Cu7Au (space group P4/mmm), (113) surface | r2SCAN+rVV10 | surface energy 1.85 J/m2
orthorhombic Ba2MgCu2 (space group Immm), (013)-oriented surface | DFT (r2SCAN) | surface energy 0.48 J/m2
rhombohedral Y18Cu6ZrSi5S42 (space group R3), (10-11)-oriented surface | DFT (r2SCAN) | surface energy 0.79 J/m2
CaCu5-type SrCu5, (11-20)-oriented surface | DFT (r2SCAN) | surface energy 1.16 J/m2
HfNbSi (space group P4/nmm), (001) surface | DFT (r2SCAN) | surface energy 2.46 J/m2
rhombohedral Fe2SiO4 (ferrous orthosilicate) (space group R3m), (01-12)-oriented surface | DFT (r2SCAN) (remark: may be polar) | surface energy 1.26 J/m2
Hf2ZrC2 (space group R-3m), (0001) surface | DFT (r2SCAN) | surface energy 1.83 J/m2
rhombohedral Y2Al3Si (space group R-3m), (21-31)-oriented surface | DFT (r2SCAN) | surface energy 1.38 J/m2
CsBiHgTe3 (space group Cmcm), (131) surface | r2SCAN+rVV10 (remark: perhaps lowered by a distortion) | surface energy 0.33 J/m2
hexagonal ZrTi3 (space group P63/mmc), (11-22)-oriented surface | DFT (r2SCAN) | surface energy 2.12 J/m2
monoclinic Bi2MgSnO6 (space group P21/c), (001)-oriented surface | DFT (r2SCAN) | surface energy 0.88 J/m2
trigonal Ti6CN (space group P-31c), (11-22)-oriented surface | DFT (r2SCAN) | surface energy 2.26 J/m2
orthorhombic Sc4O (space group Cmce), (010)-oriented surface | DFT (r2SCAN) | surface energy 1.31 J/m2
orthorhombic K2SiAs2 (space group Ibam), (100)-oriented surface | r2SCAN+rVV10 | surface energy 0.37 J/m2
Ga4Bi3As (space group P-43m), (331) surface | r2SCAN+rVV10 | surface energy 0.64 J/m2
triclinic Ag4Hg3Sn2Se9 (space group P1), (1-10)-oriented surface | r2SCAN+rVV10 (remark: may be polar) | surface energy 0.40 J/m2